HSE12s run on monoclinic SnTi2ZrSe8 [#12] finished: density of states within about 0.4 eV of the Fermi level = 0.110 states/eV per atom
DFT-PBEsol run on orthorhombic ordered Hf0.5ZrTi0.5N [#38], sulfur substituting for nitrogen (next to 2 Hf, 2 Ti and 2 Zr), 1 in 8 finished: density of states within about 0.4 eV of the Fermi level = 0.495 states/eV per atom
DFT-PBEsol run on hexagonal Sn2AuCuU2 [#187], gallium substituting for tin (next to 2 Au, 3 Cu and 6 U), 16.7% Ga finished: density of states within about 0.4 eV of the Fermi level = 1.469 states/eV per atom, spin polarisation near the Fermi level = 37.28 %, net spin moment of the cell = 14.98 μB, largest spin moment on one atom = 1.815 μB
r2SCAN+D3(BJ)-ATM run on Ta2AuAl [Immm], Li substituting for Au, 1 in 9 finished: density of states within about 0.4 eV of the Fermi level = 0.549 states/eV per atom
r2SCAN+rVV10 run on tetragonal Ni8Ge [#139], neutral hydrogen interstitial defect, 27-atom cell finished: density of states within about 0.4 eV of the Fermi level = 0.989 states/eV per atom, net spin moment of the cell = 11.34 μB, largest spin moment on one atom = 0.601 μB
r2SCAN+SOC run on rhombohedral Ga3Pd4Ge [#146] finished: density of states within about 0.4 eV of the Fermi level = 0.226 states/eV per atom
DFT-PBEsol run on rhombohedral Ge7Si6C3 [#160] finished: density of states within about 0.4 eV of the Fermi level = 0.144 states/eV per atom
DFT-PBEsol run on A15 SnNb3, arsenic substituting for niobium, 1 in 24 finished: density of states within about 0.4 eV of the Fermi level = 0.948 states/eV per atom
HSE12 run on Co3Sn7 [Im-3m], neutral Co vacancy, 40-atom cell finished: density of states within about 0.4 eV of the Fermi level = 0.323 states/eV per atom
DFT (LDA) run on SiTe [R-3m], Al substituting for Si, 1 in 14 finished: density of states within about 0.4 eV of the Fermi level = 0.126 states/eV per atom
GAM run on Zr2TiSn [P4/mmm] finished: density of states within about 0.4 eV of the Fermi level = 1.362 states/eV per atom
WC run on ZnAl [P4/nmm], neutral Al-on-Zn antisite, 32-atom cell (remark: doubtful) finished: density of states within about 0.4 eV of the Fermi level = 0.341 states/eV per atom